Calculated properties

crystal  space group  method  total magnetic moment per atom [μB/atom]
monoclinic Zr2Ti2Co  C2/m  DFT-r2SCAN  0.00
trigonal cesium hexafluororhenate(IV) (Cs2ReF6)  P-3m1  DFT-r2SCAN  0.00
tetragonal V2MoIn  P4/mmm  DFT-r2SCAN  0.00
LiMnNp2O8  Cmmm  DFT-r2SCAN  0.00